Simulation summary

Calculations on Au_As in α-As2Te3 (4i Wyckoff site, 6 Te neighbours, mean distance 2.87 Å) with HSE (remark: this charge state isn't settled) yield an Au–Te nearest-neighbour bond length for charge +2 of 2.63 Å, an off-center displacement of Au (charge state +2) of 0.19 Å, an Au–Te nearest-neighbour bond length for charge -2 of 2.61 Å and an off-center displacement of Au (charge state -2) of 1.41 Å.